compound; system; theory; remark; initial-state Zn 1s core-level binding energy shift relative to the Zn average in the defect-free film [eV]; ΔE_B(Zn 1s, initial state) with respect to the same site in the defect-free cell [eV]
amorphous In-Zn oxide (In:Zn = 1:5); "Zn atom (bonded to 4 O; 3.41 Å from the defect) at an O vacancy (charge +2; the missing O was bonded to 1 In and 3 Zn; nearest metals Zn at 2.4 Å, Zn at 2.5 Å, Zn at 2.7 Å, Zn at 3.1 Å and In at 3.1 Å)"; DFT-r2SCAN; "not checked against measurements; a learned potential made the glass; includes a lasting rearrangement of the glass; without the cell's charged background, about 0.2 eV higher per unit of positive charge; with the core hole its sign may differ"; 0.10; -0.03
a-InZnO (In:Zn = 1:2); "Zn atom (bonded to 4 O; 3.68 Å from the defect) at an O vacancy (charge +2; the missing O was bonded to 2 In and 2 Zn; nearest metals Zn at 1.9 Å, In at 1.9 Å, Zn at 2.0 Å, In at 2.5 Å and Zn at 3.0 Å)"; DFT-r2SCAN; "not checked against measurements; a learned potential made the glass; without the cell's charged background, about 0.2 eV higher per unit of positive charge; with the core hole its sign may differ"; 0.11; -0.22
a-GaZnO (Ga:Zn = 2:1); "Zn atom (bonded to 4 O; 3.91 Å from the defect) at an O vacancy (charge 0; the missing O was bonded to 2 Ga and 1 Zn; nearest metals Zn at 1.6 Å, Ga at 1.7 Å, Ga at 2.4 Å, Ga at 3.1 Å and Ga at 3.2 Å)"; DFT-r2SCAN; "not checked against measurements; a learned potential made the glass; with the core hole its sign may differ"; 0.34; 0.19
a-GaZnO (Ga:Zn = 1:2); "Zn atom (neighbours O at 1.91, 2.03 and 2.05 Å; H at 1.66 Å; nearest metal Zn at 2.55 Å; 1.66 Å from the defect) at an O vacancy holding two H (charge 0; as two H on metals; the missing O was bonded to 1 Ga and 3 Zn; nearest metals Ga at 1.7 Å, Zn at 2.2 Å, Zn at 2.4 Å, Zn at 2.5 Å and Zn at 3.3 Å)"; DFT-r2SCAN; "not checked against measurements; a learned potential made the glass; includes a lasting rearrangement of the glass; with the core hole its sign may differ"; 0.64; 0.17
a-GaZnO (Ga:Zn = 1:5); "Zn atom (bonded to 4 O; 2.69 Å from the defect) at interstitial H (charge -1; as a hydroxyl; nearest metals Zn at 2.4 Å, Zn at 2.6 Å, Zn at 2.7 Å, Zn at 2.7 Å and Zn at 2.7 Å)"; DFT-r2SCAN; "not checked against measurements; a learned potential made the glass; metals trap two of the electrons, and in HSE06 such forms are almost never as stable as charge +1; includes a lasting rearrangement of the glass; without the cell's charged background, about 0.2 eV higher per unit of positive charge; with the core hole its sign may differ"; -0.18; -0.15
non-crystalline In–Ga–Zn oxide with [In]:[Ga]:[Zn] = 1:3:6; "Zn atom (neighbours O at 1.81, 1.89 and 2.01 Å; nearest metal Zn at 2.70 Å; 2.38 Å from the defect) at an O vacancy (charge +2; the missing O was bonded to 4 Zn; nearest metals Zn at 2.4 Å, Zn at 2.8 Å, Zn at 3.0 Å, Zn at 3.1 Å and Ga at 3.6 Å)"; DFT-r2SCAN; "not checked against measurements; a learned potential made the glass; includes a lasting rearrangement of the glass; without the cell's charged background, about 0.2 eV higher per unit of positive charge; with the core hole its sign may differ"; 1.48; 1.03
amorphous InGaZnO₄ cooled from the melt at 3 K/ps; "Zn atom (bonded to 4 O; to 5 O without the defect; 2.64 Å from the defect) at an O vacancy (charge +2; the missing O was bonded to 2 In and 1 Ga; nearest metals Ga at 2.3 Å, In at 2.5 Å, Zn at 2.6 Å, In at 2.9 Å and Zn at 3.2 Å)"; DFT-r2SCAN; "not checked against measurements; a learned potential made the glass; includes a lasting rearrangement of the glass; without the cell's charged background, about 0.2 eV higher per unit of positive charge; with the core hole its sign may differ"; 0.14; 0.26
amorphous In-Zn oxide (In:Zn = 1:1); "Zn atom (bonded to 4 O; 3.55 Å from the defect) at an O vacancy holding one H (charge -1; as H on metal; the missing O was bonded to 1 In and 3 Zn; nearest metals Zn at 2.2 Å, Zn at 2.2 Å, Zn at 2.2 Å, In at 2.3 Å and Zn at 2.7 Å)"; DFT-r2SCAN; "not checked against measurements; a learned potential made the glass; it may ionize in a larger cell; metals trap two of the electrons, and in HSE06 such forms are almost never as stable as charge +1; without the cell's charged background, about 0.2 eV higher per unit of positive charge; with the core hole its sign may differ"; -0.30; 0.13
amorphous In-Ga-Zn oxide (In:Ga:Zn = 5:1:6); "Zn atom (bonded to 3 O; to 4 O without the defect; 3.95 Å from the defect) at interstitial H (charge -1; as a hydroxyl; nearest metals Zn at 2.6 Å, In at 2.7 Å, Ga at 2.8 Å, In at 2.9 Å and In at 2.9 Å)"; DFT-r2SCAN; "not checked against measurements; a learned potential made the glass; it may ionize in a larger cell; metals trap two of the electrons, and in HSE06 such forms are almost never as stable as charge +1; without the cell's charged background, about 0.2 eV higher per unit of positive charge; with the core hole its sign may differ"; 0.71; 0.27